{"compound": "two-atom system of uncharged Lu and Hg in free space", "system": "lowest electronic state found, relative to the separate atoms", "method": "scalar-relativistic Hartree-Fock", "remark": "not checked against measurements", "interatomic potential energy U(r) at r = 2.8 Å [eV]": 0.247}